First-principles data

crystal & space group & functional & energy of formation [eV/atom] & measured \\
\hline
Ni10Rh3H5 & C2/m, No. 12 & r2SCAN & 0.05 & - \\
LuRuO4 & C2/c, No. 15 & r2SCAN & -2.22 & - \\
monoclinic AgO & - & PBE & -0.07 & formation enthalpy -24.3 kJ/mol for Ag2O2 (single crystal, 298 K) \\
Cs2P2S6 & Immm, No. 71 & r2SCAN+rVV10 & -0.85 & - \\
LiCrVF6 & P42nm, No. 102 & r2SCAN & -3.13 & - \\
Na2Ca2ThO5 & C2/m & r2SCAN & -2.97 & - \\
LiSc2Ir & Fm-3m, No. 225 & PBE & -0.66 & - \\
PbHgMoO5 & P-1, No. 2 & r2SCAN & -1.55 & - \\
CsSbTeO6 & Imma, No. 74 & PBE & -1.31 & - \\
Cs5BiSnTe3 & P1 & HSE06 & -0.81 & - \\
Sr3BiMn3N3 & Fmmm, No. 69 & r2SCAN & -0.67 & - \\
Ba2BiInS5 & Cmc21, No. 36 & r2SCAN & -1.49 & - \\